According to HSE06 on r2SCAN+rVV10 geometries, polar orthorhombic (Pca21) ZrO2 with Al on 6.25% of the cation sites and Ta on 6.25% of the cation sites (clamped to the polar phase's (001) plane at -2% biaxial strain, in its own lowest orientation, one quasi-random Zr28Al2Ta2O64 cell) (remark: not checked against measurements) has a highest filled level relative to the polar Pca21 film's (aligned at the anions) of -0.05 eV and a lowest empty level relative to the polar Pca21 film's (aligned at the anions) of -0.02 eV.